DFT results

formula & symmetry & functional & result \\
\hline
Al$_{2}$NiRu & Fm-3m & r²SCAN & shortest Ni–Al distance 2.53 Å; shortest Ru–Al distance 2.53 Å \\
Rb$_{4}$KTl$_{3}$Cl$_{8}$ & R$\bar{3}$m & r2SCAN+rVV10 & shortest K–Cl distance 3.16 Å; shortest Tl–Cl distance 3.20 Å; shortest Rb–Cl distance 3.24 Å \\